crystal, symmetry, system, theory, remark, surface energy γ [J/m^2]
orthorhombic Co3Ga2Ge2, Immm, "(100) surface, 3.9 Å thick", HSE06, doubtful: it includes the strain energy of another functional's geometry, 1.49
orthorhombic Ti5NbIr6, Immm, "(001) surface, 12.2 Å thick", HSE06, doubtful: it includes the strain energy of another functional's geometry, 2.93
monoclinic In2F3, C2/m, "(010) surface, 4.3 Å thick", GGA-PBEsol, -, 0.26
orthorhombic HfTi2N2, Immm, "(010) surface, 8.2 Å thick", GGA-PBEsol, -, 2.03
rhombohedral Rh4Co, R-3m, "(11-20) surface, 4.0 Å thick", r²SCAN, -, 2.45
CsO, Cmce, "(110) surface, 13.3 Å film", MS1, doubtful: it includes the strain energy of another functional's geometry, 0.19
monoclinic Ni5Ge, C2/m, "(100) surface, 11.0 Å thick", GGA-PBEsol, -, 2.54
orthorhombic V5Cu, Cmmm, "(010) surface, 12.0 Å thick", r²SCAN, -, 3.14